PET-OMat-S (machine-learned potential) gives SrIrCoB₂ (I4̄m2, tetragonal) (remark: without LO-TO splitting) a maximum zone-center phonon frequency (no LO-TO splitting) of 662 cm⁻¹.
r²SCAN gives Co₂Ni₂CuRu₂ (Pm, monoclinic) (remark: doubtful) a ΔHf of 0.2 eV atom⁻¹.
rev-vdW-DF2 gives the neutral Ti vacancy in HfTiP (P31m, trigonal) (pure-element reservoirs, 27-atom supercell) (remark: doubtful: it includes the strain energy of another functional's geometry) an E_f of 1.6 eV.
HSE06 gives the (010) surface of Ag2GeTe3 (Cmc21) (7.6 Å film) an E_vac − E_CBM of 4.2 eV.
HSE06 predicts that TlInCdGeSe₄ (I222, orthorhombic) has a crystallographic density Dx of 6.098 g/cm^3, a ⟨dNN⟩ of 2.664 Å, a cell parameter a of 6.760 Å, a unit cell dimension b of 8.093 Å, a unit cell dimension c of 8.164 Å and a mean bond length at the Tl site for 10-fold coordination of 3.465 Å.
HISS gives a (101̄1) slab of UBi₂O₆ (P3̄m1, trigonal) (9.5 Å thick film) an ionisation energy of 7.0 eV.
HSE06 predicts that a (001) slab of IrPTe (P2₁/c, monoclinic) (6.0 Å thick film) (remark: doubtful: it includes the strain energy of another functional's geometry) has a γ_surf of 1.1 J/m^2.
MACE-MPA-0 (machine-learned potential) gives a (001) slab of Sc₃Cu (Pnma, orthorhombic) (9.0 Å thick film) a γ_surf of 1.3 J/m^2.
MS0 predicts that Hf₃Se₂ (I4/mmm, tetragonal) (remark: doubtful: it includes the strain energy of another functional's geometry) has a ΔHf of -0.9 eV atom⁻¹.
v2-sregTM predicts that the (101) surface of Sr2Ag (I4/mcm) (10.5 Å film) has a vacuum work function of 2.7 eV.
r2SCAN+SOC gives a (110) slab of ZrTiPdIn (P4mm, tetragonal) (8.5 Å thick film) a vacuum work function of 4.0 eV.
HSE06 gives a neutral H interstitial in InGa3AsSb3 (R3m) (32-atom cell, from the pure elements) (remark: doubtful: it includes the strain energy of another functional's geometry) an E_f of 1.3 eV.
r2SCAN+rVV10 gives the (100) surface of SrMgPdGe2 (I-4m2) (6.4 Å film) (remark: doubtful) an electronic DOS in a window of about ±0.2 eV centered on the Fermi energy of 0.481 states/eV per atom.
vdW-DF2 predicts that CoNi₄ (C2/m, monoclinic) has a cell volume per atom of 12 A^3/atom.
PBEsol+DMFT predicts that a neutral Pd vacancy in FePt4Pd4 (I4/mmm) (27-atom cell) has a maximum PM-phase persistent d-shell moment of 2.953 μ_B and a largest instantaneous d-shell magnetic moment of 3.087 μ_B.
r2SCAN+rVV10 predicts that the (11-20) surface of Ga2NAs (R3m) (3.6 Å film) (remark: doubtful: it includes the strain energy of another functional's geometry) has a γ_surf of 0.4 J/m^2.